an interstitial O2 molecule in amorphous In-Ga-Zn oxide (In:Ga:Zn = 1:3:2), charge -2, as a peroxide ion, with O bonded to Ga at 1.99 Å, Zn at 2.01 Å, Zn at 2.32 Å, and O bonded to Zn at 2.06 Å, Ga at 2.07 Å / DFT (r2SCAN) (remark: a learned potential made the glass) / O-O bond length 1.485 Å / highest harmonic wavenumber of the defect's atoms, with the host held 861 cm-1 / mean Bader charge of that O -0.72 e
O interstitial in amorphous In-Zn-O (In:Zn = 5:1), charge 0, as a peroxide ion, with O bonded to In at 2.11 Å, In at 2.27 Å, and O bonded to Zn at 2.15 Å, In at 2.23 Å, In at 2.23 Å / DFT (r2SCAN) (remark: a learned potential made the glass) / O-O bond length 1.464 Å / highest harmonic wavenumber of the defect's atoms, with the host held 898 cm-1 / mean Bader charge of that O -0.71 e
oxygen interstitial (O_i) in a-In-Ga-Zn-O with In:Ga:Zn = 1:4:1, charge 0, as a peroxide ion, with O bonded to Ga at 1.95 Å, Ga at 2.09 Å, and O bonded to Ga at 1.92 Å, Ga at 1.96 Å / DFT (r2SCAN) (remark: a learned potential made the glass) / O-O bond length 1.497 Å / highest harmonic wavenumber of the defect's atoms, with the host held 895 cm-1 / mean Bader charge of that O -0.73 e
interstitial O2 molecule in a-InGaZnO of composition In:Ga:Zn = 3:2:1, charge -1, as a superoxide ion, with O bonded to In at 2.20 Å, Zn at 2.31 Å, and O bonded to In at 2.41 Å / DFT (r2SCAN) (remark: a learned potential made the glass) / O-O bond length 1.331 Å / highest harmonic wavenumber of the defect's atoms, with the host held 1142 cm-1 / mean Bader charge of that O -0.38 e
O2 interstitial in amorphous InGaZnO4 with a low mass density of 5.53 g cm⁻³, charge -2, as a peroxide ion, with O bonded to Zn at 1.97 Å, Zn at 2.08 Å, and O bonded to In at 2.13 Å, Zn at 2.15 Å / DFT (r2SCAN) (remark: a learned potential made the glass) / O-O bond length 1.490 Å / highest harmonic wavenumber of the defect's atoms, with the host held 834 cm-1 / mean Bader charge of that O -0.69 e
molecular O2 at an interstitial site in a-In-Ga-O (In:Ga atomic ratio 3:1), charge 0, as a triplet O2 molecule, with O bonded to In at 2.57 Å, and O bonded to In at 2.47 Å / DFT (r2SCAN) (remark: a learned potential made the glass) / O-O bond length 1.219 Å / highest harmonic wavenumber of the defect's atoms, with the host held 1453 cm-1 / mean Bader charge of that O -0.10 e
O interstitial in amorphous In-Ga-O (In:Ga = 1:5), charge 0, as a peroxide ion, with O bonded to Ga at 1.96 Å, Ga at 1.98 Å, and O bonded to In at 2.06 Å, In at 2.26 Å / DFT (r2SCAN) (remark: a learned potential made the glass) / O-O bond length 1.447 Å / highest harmonic wavenumber of the defect's atoms, with the host held 974 cm-1 / mean Bader charge of that O -0.71 e
O interstitial in amorphous In-Zn-O (In:Zn = 1:2), charge 0, as a peroxide ion, with O bonded to Zn at 1.97 Å, In at 2.09 Å, and O bonded to Zn at 2.06 Å, Zn at 2.12 Å, Zn at 2.18 Å / DFT (r2SCAN) (remark: a learned potential made the glass) / O-O bond length 1.479 Å / highest harmonic wavenumber of the defect's atoms, with the host held 872 cm-1 / mean Bader charge of that O -0.70 e